Calculated properties

Compound & System & Functional & Remark & Result \\
\hline
nitrogen on the oxygen site with added hydrogen near the interface of a-SiO$_{2}$ on a-InGaZnO$_{4}$ & depth in a-InGaZnO$_{4}$ = 1.3 Å, relative to interface 1 & DFT-HSE06 & one site in one model; the passivant doesn't stay bonded at the defect; this method missed its lab check & isotropic N-14 hyperfine coupling of the atom with the most spin (charge state +5) 41.7 MHz \\
N_O defect near the interface between amorphous Al$_{2}$O$_{3}$ and the amorphous InGaZnO$_{4}$ beneath it & d = 5.2 Å from interface 2 into a-Al$_{2}$O$_{3}$, local coordination 3 × Al & DFT-HSE06 & one site in one model; this method missed its lab check & isotropic N-14 hyperfine coupling of the atom with the most spin (charge state 0) 17.3 MHz \\